Calculated properties

4H-SiC (P63mc), C on Si's site next to a vacancy of Si, on the hexagonal site of Si and the quasi-cubic site of Si, net spin 3 μB at charge -1 and 2 μB at charge -2 | DD-r2SCAN (remark: the spin is unsure; such values missed their lab check) | spectral width of the emission at T = 0 K (h⁺ capture, initial q = -2) 0.39 eV
monoclinic HfO2 (P21/c), Ti on Hf's site next to interstitial N, net spin 1 μB at charge +2 and 0 μB at charge +1 | HISS (remark: a lower electronic state was found; such values missed their lab check) | luminescence band width at 0 K for capture of an electron by the defect with charge +2 0.41 eV